{"compound": "strontium arsenide Sr3As", "space_group": "R-3m", "method": "r2SCAN+rVV10", "reflectance (450 nm) [%]": 18, "reflectance (550 nm) [%]": 30, "reflectance (633 nm) [%]": 28, "reflectance (650 nm) [%]": 29}
{"compound": "Zr3Pd2Ga4", "space_group": "C2/m", "method": "DFT-r2SCAN", "reflectance (450 nm) [%]": 48, "reflectance (550 nm) [%]": 51, "reflectance (633 nm) [%]": 51, "reflectance (650 nm) [%]": 52}
{"compound": "intermetallic BaAg2Sn2", "space_group": "C2/m", "method": "DFT-r2SCAN", "reflectance (450 nm) [%]": 50, "reflectance (550 nm) [%]": 44, "reflectance (633 nm) [%]": 44, "reflectance (650 nm) [%]": 43}
{"compound": "yttrium zinc silicide Y6ZnSi2", "space_group": "Immm", "method": "DFT-r2SCAN", "reflectance (450 nm) [%]": 48, "reflectance (550 nm) [%]": 49, "reflectance (633 nm) [%]": 49, "reflectance (650 nm) [%]": 49}